[r²SCAN+rVV10] F-terminated Si₀.₅Ge₀.₅(100)-(2×1) with one F per dimer atom, etch step (*Si)SiF3 + *Ge-F → *Si-*Ge + SiF4(g), where the two that stay were already bonded before the step (SiF4 leaving, with a neighbour's F; once the site has reacted with 2 F2), at the Si initially coordinated to three F (1.56, 1.58, 1.60 Å) and one Si (2.33 Å), cleavage of its 2.33 Å bond, 1.22 nm² surface cell (remark: may include the relief of strain in an etched pit; one random arrangement of the alloy): outward dipole difference per cell, μ_final − μ_initial, between the surfaces after and before the step, with any gaseous product desorbed = 0.21 e Å
[r²SCAN+rVV10] hydroxylated α-Al2O3(0001), with 15.3 bridging OH per nm², reaction O-H* + AlHMe2 → O-AlMe2* + H2 (first ligand exchange), 1.37 nm² cell (remark: other bonds change too): change in outward dipole moment per cell from the initial surface to the transition state = -0.52 e Å, energy of the slab's highest occupied state with respect to vacuum after reaction and desorption of any gaseous byproduct = -5.79 eV, lowest unoccupied eigenvalue of the final-state slab (E_vac = 0, any gas-phase product removed) = -0.93 eV, μ_after − μ_before for the surface in this step (per cell, outward component, without any gaseous product) = -0.44 e Å
[r²SCAN+rVV10] Ge(111) with a monolayer of F (one on each outermost Ge atom), etch step H(g) → H (on the site's neighbour Ge), with the surface's Ge-Ge parted (the first reaction of H• near the Ge-Ge back bond of (*Ge)3GeF), simulation box with 1.25 nm² in-plane area (remark: a state is metallic, and so sensitive to the k-mesh): shift in the cell's outward dipole moment in the adsorbed-product state, referenced to the surface before the step = 0.14 e Å
[r²SCAN+rVV10] unterminated amorphous InGaZnO₄, reaction TiCl4 → TiCl3* + Cl* (dissociative adsorption), simulation box cross-sectional area: 1.16 nm2 (remark: one patch of a glass that a learned potential made): dipole change Δp along the outward normal, adsorbed products vs. surface before the step = -0.27 e Å
[r²SCAN+rVV10] low-cristobalite SiO₂(101) carrying 4.9 single (Q³) SiOH groups per 100 Å², reaction O-SiH2(NHtBu)* + HCOOH → O-SiH2(O2CH)* + tBuNH2 (co-reactant's ligand exchange; following O-H* + SiH2(NHtBu)2 → O-SiH2(NHtBu)* + tBuNH2; the grafted Si is bonded to one O of the surface), simulation box cross-sectional area: 1.63 nm2: μ_after − μ_before for the surface in this step (per cell, outward component, without any gaseous product) = 0.05 e Å
[r²SCAN+rVV10] fluorinated (111) surface of bixbyite In₂O₃ (10.1 F per nm²), etch step *InF4 + *O + HF(g) + H2O(g) → *InF4-F + *O-H + H2O(g) (HF splitting its H-F bond over InF4 and O, with H2O as the proton's relay), simulation box with 1.78 nm² in-plane area (remark: other bonds change too; the surface has many forms, and lower ones may exist): change in outward dipole moment per cell from the initial surface to the transition state = -0.13 e Å
[r²SCAN+rVV10] wurtzite-structure ZnO(101̄0) fluorinated with 11.9 F/nm², etch step *ZnF + HF(g) → *ZnF-F + H (on 1 O), where F is shared with Zn and Zn (HF splitting its H-F bond), one Zn whose initial neighbour distances are O 1.88, O 1.93, O 1.99, F 2.05 Å, in a 1.34 nm² cell (remark: the saddle covers only a later part of the step; the surface is metastable, as it has a lower form): change in outward dipole moment per cell from the initial surface to the transition state = 0.05 e Å
[r²SCAN+rVV10] Si(110) with a monolayer of H (one on each outermost Si atom), etch step (*Si)(*SiH)2Si• + HCl(g) → (*Si)(*SiH)2SiCl + H(g) (the dangling bond taking Cl from HCl), simulation box with 1.25 nm² in-plane area: outward dipole difference per cell, μ_final − μ_initial, between the surfaces after and before the step, with any gaseous product desorbed = -0.10 e Å